Simulation summary

Task: estimate the r2SCAN with HSE06 band edges result for the PtSi–ZnS(110) interface (remark: this method failed a lab check: a barrier's change between two contacts on one III–V crystal; this method failed a lab check: a barrier's change between two nitrides or other such compounds on Si or Ge).
Answer: φ_Bn 1.71 eV and φ_Bp 1.64 eV

Task: estimate the r2SCAN+rVV10 with HSE06 band edges result for P-3m1 Ag2F(10-10) on P42/mnm MgSb2O6(001) (remark: this method failed a lab check: a barrier's change between two metals on one substrate).
Answer: φ_Bn 1.61 eV and φ_Bp 1.66 eV

Q: What does r2SCAN+rVV10 with HSE06 band edges give for I41/amd MoB(001) on F-43m TaRuSb(100) (remark: this method failed a lab check: a barrier's change between two metals on one substrate)?
A: The φ_Bn is 0.681 eV and the φ_Bp is 0.566 eV.

Task: estimate the r2SCAN with HSE06 band edges result for the Pt–Cd2SeTe(001) interface (remark: this method failed a lab check: a barrier's change between two contacts on one III–V crystal; this method failed a lab check: a barrier's change between two nitrides or other such compounds on Si or Ge).
Answer: φ_Bn 0.159 eV and φ_Bp 0.938 eV

Task: estimate the r2SCAN+rVV10 with HSE06 band edges result for a film of hexagonal YCu5(10-10) on monoclinic YNbO4(010) (remark: this method failed a lab check: a barrier's change between two metals on one substrate).
Answer: φ_Bn 0.504 eV and φ_Bp 4.68 eV

Task: estimate the r2SCAN+rVV10 with HSE06 band edges result for a film of cubic TiC(100) on cubic FeSi(100) (remark: this method failed a lab check: a barrier's change between two metals on one substrate).
Answer: φ_Bn 0.789 eV and φ_Bp 0.666 eV

Task: estimate the r2SCAN+rVV10 with HSE06 band edges result for a film of tetragonal FePd(100) on tetragonal CuAlS2(110) (remark: this method failed a lab check: a barrier's change between two metals on one substrate).
Answer: φ_Bn 1.55 eV and φ_Bp 1.58 eV

Task: estimate the r2SCAN+rVV10 with HSE06 band edges result for P21/c MoO2(010) on C2/m Ga2O3(100) (remark: this method failed a lab check: a barrier's change between two metals on one substrate).
Answer: φ_Bn 2.48 eV and φ_Bp 1.69 eV

Q: What does r2SCAN+rVV10 with HSE06 band edges give for a film of hexagonal Ti(10-11) on cubic SrTiO3(100) (remark: this method failed a lab check: a barrier's change between two metals on one substrate)?
A: The φ_Bn is 0.184 eV and the φ_Bp is 3.15 eV.

Q: What does r2SCAN+rVV10 with HSE06 band edges give for a film of monoclinic HfTe3(001) on tetragonal PbF4(001) (remark: this method failed a lab check: a barrier's change between two metals on one substrate)?
A: The φ_Bn is -0.00273 eV and the φ_Bp is 3.76 eV.

Q: What does r2SCAN+rVV10 with HSE06 band edges give for a film of cubic ScAl3(100) on cubic ZnS(110) (remark: this method failed a lab check: a barrier's change between two metals on one substrate)?
A: The φ_Bn is 1.03 eV and the φ_Bp is 2.37 eV.

Q: What does r2SCAN+rVV10 with HSE06 band edges give for a film of fcc Ag(111) on trigonal Se(10-10) (remark: this method failed a lab check: a barrier's change between two metals on one substrate)?
A: The φ_Bn is 0.550 eV and the φ_Bp is 1.03 eV.